monoclinic SrBi2O4 [C2/m, #12] (gap: HSE06, wavelength: 193, period: 100, width: 30, height: 150) was studied in r2SCAN with the gap of HSE06, with independent particles, where its film refractive index at 193 nm equals 2.13 and its k_film(193 nm) equals 1.04.